Simulation summary

* B4C (Cm), interstitial As: DD-RSH-CAM (remark: a lower state may be missing; the guest may have taken a host atom's site; this method missed its lab check) transition level above valence band (+3/+1) 0.35 eV, transition level below conduction band (+3/+1) 3.67 eV, transition level above valence band (+1/-1) 1.90 eV, transition level below conduction band (+1/-1) 2.12 eV